Computed values

PdNb3Ta4 [P4/mmm] by r2SCAN -> mean Bader basin volume V_Bader of Ta 17.8 Å3, mean Bader basin volume V_Bader of Nb 16.8 Å3, mean Bader basin volume V_Bader of Pd 19.4 Å3
ReFe3Sr4O12 [Im-3m] by r2SCAN+U -> mean Bader basin volume V_Bader of Sr 15.9 Å3, mean Bader basin volume V_Bader of Fe 7.3 Å3, mean Bader basin volume V_Bader of Re 8.2 Å3, mean Bader basin volume V_Bader of O 12.6 Å3
C9H7AgN2 [P2_1] by r2SCAN+rVV10 -> mean Bader basin volume V_Bader of Ag 23.2 Å3, mean Bader basin volume V_Bader of C 10.6 Å3, mean Bader basin volume V_Bader of N 12.3 Å3, mean Bader basin volume V_Bader of H 6.6 Å3
SnZrS2 [R-3m] by r2SCAN -> mean Bader basin volume V_Bader of Zr 12.6 Å3, mean Bader basin volume V_Bader of Sn 31.7 Å3, mean Bader basin volume V_Bader of S 26.0 Å3
VRu2Zn [Cmcm] by r2SCAN -> mean Bader basin volume V_Bader of V 9.1 Å3, mean Bader basin volume V_Bader of Ru 16.6 Å3, mean Bader basin volume V_Bader of Zn 10.7 Å3
Ti2NbBi [P4/mmm] by r2SCAN -> mean Bader basin volume V_Bader of Ti 12.9 Å3, mean Bader basin volume V_Bader of Nb 21.5 Å3, mean Bader basin volume V_Bader of Bi 27.3 Å3
Zn2Cu2PtNi2 [C2/m] by r2SCAN -> mean Bader basin volume V_Bader of Ni 11.2 Å3, mean Bader basin volume V_Bader of Pt 17.6 Å3, mean Bader basin volume V_Bader of Cu 11.7 Å3, mean Bader basin volume V_Bader of Zn 11.1 Å3
IrNi3V [Cm] by r2SCAN -> mean Bader basin volume V_Bader of V 8.9 Å3, mean Bader basin volume V_Bader of Ni 10.9 Å3, mean Bader basin volume V_Bader of Ir 17.1 Å3
IrPd3B2 [C2/m] by r2SCAN -> mean Bader basin volume V_Bader of Ir 16.6 Å3, mean Bader basin volume V_Bader of Pd 15.5 Å3, mean Bader basin volume V_Bader of B 6.4 Å3
C13H18F3NO4 [P21] by r2SCAN+rVV10 -> mean Bader basin volume V_Bader of C 7.4 Å3, mean Bader basin volume V_Bader of H 6.1 Å3, mean Bader basin volume V_Bader of O 15.3 Å3, mean Bader basin volume V_Bader of N 10.4 Å3, mean Bader basin volume V_Bader of F 14.8 Å3
La2Zn2Al3 [C2/m] by r2SCAN -> mean Bader basin volume V_Bader of La 24.0 Å3, mean Bader basin volume V_Bader of Zn 22.8 Å3, mean Bader basin volume V_Bader of Al 20.1 Å3
Eu2O2S [P-3m1] by r2SCAN -> mean Bader basin volume V_Bader of Eu 16.0 Å3, mean Bader basin volume V_Bader of O 14.4 Å3, mean Bader basin volume V_Bader of S 27.2 Å3
Sr6P3N [R-3] by r2SCAN+rVV10 -> mean Bader basin volume V_Bader of Sr 22.6 Å3, mean Bader basin volume V_Bader of P 50.6 Å3, mean Bader basin volume V_Bader of N 24.9 Å3
Mg2ScO5B [Pbam] by r2SCAN -> mean Bader basin volume V_Bader of Mg 4.6 Å3, mean Bader basin volume V_Bader of Sc 8.2 Å3, mean Bader basin volume V_Bader of B 1.6 Å3, mean Bader basin volume V_Bader of O 14.2 Å3
KCdAu3C6N6 [P312] by r2SCAN -> mean Bader basin volume V_Bader of K 20.7 Å3, mean Bader basin volume V_Bader of Cd 14.9 Å3, mean Bader basin volume V_Bader of Au 26.9 Å3, mean Bader basin volume V_Bader of C 11.9 Å3, mean Bader basin volume V_Bader of N 21.2 Å3
Nb2LiO5 [Cmcm] by r2SCAN -> mean Bader basin volume V_Bader of Li 3.3 Å3, mean Bader basin volume V_Bader of Nb 10.1 Å3, mean Bader basin volume V_Bader of O 15.2 Å3
Ru2InBa3O9 [P-3m1] by r2SCAN -> mean Bader basin volume V_Bader of Ba 21.2 Å3, mean Bader basin volume V_Bader of In 10.7 Å3, mean Bader basin volume V_Bader of Ru 10.1 Å3, mean Bader basin volume V_Bader of O 12.1 Å3
HfTiCr4 [F-43m] by r2SCAN -> mean Bader basin volume V_Bader of Hf 14.0 Å3, mean Bader basin volume V_Bader of Ti 10.6 Å3, mean Bader basin volume V_Bader of Cr 14.8 Å3
PaFePb2O8 [Cmmm] by r2SCAN -> mean Bader basin volume V_Bader of Pb 13.9 Å3, mean Bader basin volume V_Bader of Fe 8.0 Å3, mean Bader basin volume V_Bader of Pa 15.8 Å3, mean Bader basin volume V_Bader of O 13.9 Å3
VMoN2 [P63/mmc] by r2SCAN -> mean Bader basin volume V_Bader of V 8.2 Å3, mean Bader basin volume V_Bader of Mo 10.6 Å3, mean Bader basin volume V_Bader of N 9.6 Å3
MoTiB3 [Cmcm] by r2SCAN -> mean Bader basin volume V_Bader of Ti 8.2 Å3, mean Bader basin volume V_Bader of Mo 12.8 Å3, mean Bader basin volume V_Bader of B 8.4 Å3
YLaS2 [P4/mmm] by r2SCAN -> mean Bader basin volume V_Bader of La 21.2 Å3, mean Bader basin volume V_Bader of Y 16.7 Å3, mean Bader basin volume V_Bader of S 27.9 Å3
ZnAuAgSc [F-43m] by r2SCAN -> mean Bader basin volume V_Bader of Sc 10.6 Å3, mean Bader basin volume V_Bader of Ag 20.0 Å3, mean Bader basin volume V_Bader of Au 24.4 Å3, mean Bader basin volume V_Bader of Zn 14.3 Å3
SnIrY3 [Cmcm] by r2SCAN -> mean Bader basin volume V_Bader of Y 18.1 Å3, mean Bader basin volume V_Bader of Ir 38.8 Å3, mean Bader basin volume V_Bader of Sn 42.4 Å3